GGA-PBEsol run on CaTiO₃ (perovskite, 8 f.u. cell, 6 Nd in place of Ca, 6 Al in place of Ti), one special quasirandom structure, stress-free, symmetry Pm, pseudocubic axes a ≤ b ≤ c, single domain, 0 K, clamped (remark: the same calculation in r2SCAN+rVV10 missed its lab check; r2SCAN+rVV10 overestimates undoped CaTiO3's permittivity) finished: lowest principal static permittivity = 21.7, middle principal static permittivity = 29.7, highest principal static permittivity = 32.3
GGA-PBEsol run on perovskite SrZrO3 with 2 K for Sr and 1 O vacancy in 8 formula units, lowest arrangement found, stress-free, space group Pm, pseudocubic axes a ≤ b ≤ c, single domain at 0 K and fixed strain (remark: the same calculation in r2SCAN+rVV10 missed its lab check; the cell is polar, so this may be a frozen ferroelectric's response) finished: lowest principal static permittivity = 31.9, middle principal static permittivity = 34.7, highest principal static permittivity = 38.9
r2SCAN+rVV10 with PBEsol's Born charges and ε∞ run on Ruddlesden-Popper Sr4Ti3O10 with 1 Ca for Sr in 2 formula units, stress-free, space group P1, the ideal Ruddlesden-Popper cell's axes a ≤ b, single domain at 0 K and fixed strain (remark: this method missed its lab check; the cell is polar, so this may be a frozen ferroelectric's response) finished: lowest principal static permittivity = 40.8, middle principal static permittivity = 168, highest principal static permittivity = 229
LDA run on rutile-phase TiO₂ containing 1 Sc and 1 V in place of Ti atoms per 16 formula units, clamped single-domain crystal at 0 K, lowest-energy atomic arrangement found, optimized at zero stress, space group Cm, referred to ideal rutile axes a ≤ b (remark: the same calculation in r2SCAN+rVV10 missed its lab check; the cell is polar, so this may be a frozen ferroelectric's response; undoped rutile TiO2 comes out much too soft) finished: lowest principal static permittivity = 157, middle principal static permittivity = 159, highest principal static permittivity = 220
GGA-PBEsol run on Zr-doped PbTiO₃ perovskite (6 Zr replacing Ti per 8 f.u.), single special quasirandom structure, zero stress, SG Cc, pseudocubic a ≤ b ≤ c, monodomain, 0 K, clamped (remark: the same calculation in r2SCAN+rVV10 missed its lab check; the cell is polar, so this may be a frozen ferroelectric's response) finished: lowest principal static permittivity = 45.5, middle principal static permittivity = 102, highest principal static permittivity = 114
LDA run on NaCl-type ZnO with 4 Be substituted for Zn per 16 formula units, single-domain crystal at 0 K modeled by one zero-stress SQS, strain held fixed, space group P1, pseudocubic lattice constants a ≤ b ≤ c (remark: the same calculation in r2SCAN+rVV10 missed its lab check; the rock-salt cell is probably only metastable; the rock-salt cell is far from its ideal form; functionals give different forms of the rock-salt cell) finished: lowest principal static permittivity = 14.1, middle principal static permittivity = 14.9, highest principal static permittivity = 20.3
r2SCAN+rVV10 with PBEsol's Born charges and ε∞ run on Ba-doped SrTiO₃ perovskite (4 Ba replacing Sr per 8 f.u.), one quasi-random cell, (110) film clamped to the lattice of SrRuO3, space group Ama2, pseudocubic axes a ≤ b, single domain at 0 K and fixed strain (remark: this method missed its lab check; functionals disagree over twofold along one direction; functionals give different space groups; for one orientation of the dopants; the cell is polar, so this may be a frozen ferroelectric's response; omits the quantum motion that keeps real SrTiO3 non-polar) finished: lowest principal static permittivity = 67.9, middle principal static permittivity = 96.8, highest principal static permittivity = 540
GGA-PBEsol run on defective SrZrO₃ in the perovskite structure with 1 O vacancy and 2 Zr-site Sc per 8 f.u., most favorable arrangement found, cell and ions relaxed, space group Pm, pseudo-cubic axes with a ≤ b ≤ c, monodomain fixed-strain response at 0 K (remark: the same calculation in r2SCAN+rVV10 missed its lab check; the cell is polar, so this may be a frozen ferroelectric's response) finished: lowest principal static permittivity = 27.2, middle principal static permittivity = 32.4, highest principal static permittivity = 35.1
r2SCAN+rVV10 with PBEsol's Born charges and ε∞ run on Mg-doped BaZrO₃ perovskite (1 Mg replacing Ba per 8 f.u.), stress-free, space group Amm2, pseudocubic axes a ≤ b ≤ c, single domain at 0 K and fixed strain (remark: this method missed its lab check; the cell is polar, so this may be a frozen ferroelectric's response) finished: lowest principal static permittivity = 30.6, middle principal static permittivity = 33.9, highest principal static permittivity = 34.9
r2SCAN+rVV10 with PBEsol's Born charges and ε∞ run on Ruddlesden-Popper form of Ba₄Ti₃O₁₀, (001) film at 0% biaxial strain, space group Fmm2, the ideal Ruddlesden-Popper cell's axes a ≤ b, single domain at 0 K and fixed strain (remark: this method missed its lab check; the cell is polar, so this may be a frozen ferroelectric's response) finished: lowest principal static permittivity = 37.6, middle principal static permittivity = 38.0, highest principal static permittivity = 61.6
r2SCAN+rVV10 with PBEsol's Born charges and ε∞ run on TiO₂ (anatase, 16 f.u.) with Ti partially replaced by 1 La and 1 Sb, most stable of the configurations tested, unstressed P1 structure, axes as in ideal anatase with a ≤ b, single-domain constant-strain values at 0 K (remark: this method missed its lab check; functionals give different space groups; the cell is polar, so this may be a frozen ferroelectric's response) finished: lowest principal static permittivity = 23.1, middle principal static permittivity = 38.4, highest principal static permittivity = 56.2
r2SCAN+rVV10 with PBEsol's Born charges and ε∞ run on rutile TiO2 with 3 V for Ti and 1 Li for Ti in 16 formula units, lowest arrangement found, stress-free, space group P1, the ideal rutile cell's axes a ≤ b, single domain at 0 K and fixed strain (remark: this method missed its lab check; functionals disagree on whether it's polar; the cell is polar, so this may be a frozen ferroelectric's response; undoped rutile TiO2 comes out much too soft) finished: lowest principal static permittivity = 105, middle principal static permittivity = 179, highest principal static permittivity = 700
r2SCAN+rVV10 with PBEsol's Born charges and ε∞ run on Ce-doped BaTiO₃ perovskite (1 Ce replacing Ti per 8 f.u.), R3m symmetry, cell clamped at its zero-stress size and shape, pseudocubic a ≤ b ≤ c, single domain, T = 0 K (remark: this method missed its lab check; the cell is polar, so this may be a frozen ferroelectric's response) finished: lowest principal static permittivity = 22.6, middle principal static permittivity = 35.0, highest principal static permittivity = 35.0
LDA run on Nb-doped KTaO₃ perovskite (1 Nb replacing Ta per 8 f.u.), stress-free, space group Pm-3m, pseudocubic axes a ≤ b ≤ c, single domain at 0 K and fixed strain (remark: the same calculation in r2SCAN+rVV10 missed its lab check; functionals disagree on whether it's polar; the soft mode is very sensitive to the pseudopotentials) finished: lowest principal static permittivity = 412, middle principal static permittivity = 412, highest principal static permittivity = 412
r2SCAN+rVV10 with PBEsol's Born charges and ε∞ run on rutile TiO2 with 1 Sc for Ti and 1 interstitial Li in 16 formula units, lowest arrangement found, stress-free, space group P1, the ideal rutile cell's axes a ≤ b, single domain at 0 K and fixed strain (remark: this method missed its lab check; the rutile cell can't hold a distortion that may lower it; undoped rutile TiO2 comes out much too soft) finished: lowest principal static permittivity = 127, middle principal static permittivity = 156, highest principal static permittivity = 205